Computed values

Within PBEsol (partly with r²SCAN force constants) + T-matrix and Boltzmann transport, an interstitial Fe atom (Fe_i) in rutile O2Sn in P4_2/mnm (1 × 10^20 defects per cm^3, each with charge +2 and 4 unpaired electrons, no scattering by free carriers, mean over crystal directions) (remark: the same calculation in r2SCAN missed its lab check on dopants that give free carriers; the defect's scattering is probably a little low; leaves out scattering by the defect's spin or reorientation) is found to have a reduction in lattice thermal conductivity at 300 K of 35 % and a 1/κ_defective − 1/κ_pristine at 300 K of 14 m K/kW. Fe on the Zn site (Fe_Zn) in sphalerite TeZn (neutral charge state, spin moment 4 μB, defect density 1×10²⁰ cm⁻³) was studied in r²SCAN + T-matrix and Boltzmann transport (remark: this method missed its lab check; leaves out scattering by the defect's spin or reorientation), where its reduction in lattice thermal conductivity at 300 K equals 5.8 % and its 1/κ_defective − 1/κ_pristine at 300 K equals 3.4 m K/kW. An interstitial P atom (P_i) in bixbyite In2O3 (charge state +5, free-carrier scattering neglected, defect concentration 1 × 10²⁰ cm⁻³) was studied in r²SCAN + T-matrix and Boltzmann transport (remark: this method missed its lab check on dopants that give free carriers; the defect's scattering is probably a little low; rough, as an atom is too loosely held to be harmonic), where its reduction in lattice thermal conductivity at 300 K equals 60 % and its 1/κ_defective − 1/κ_pristine at 300 K equals 110 m K/kW. Au on the Ge site (Au_Ge) in zinc blende GeSi in F-43m (ordered approximant, net defect charge +1 e, 1×10²⁶ defects/m³, e-ph scattering omitted) was studied in HSE06 (partly with r²SCAN force constants) + T-matrix and Boltzmann transport (remark: the same calculation in r2SCAN missed its lab check on dopants that give free carriers; rough, as its electronic state depends on the k-points; the real, disordered material conducts heat much less well; rough, as an atom is too loosely held to be harmonic; the force constants are rough), where its reduction in lattice thermal conductivity at 300 K equals 87 % and its 1/κ_defective − 1/κ_pristine at 300 K equals 52 m K/kW.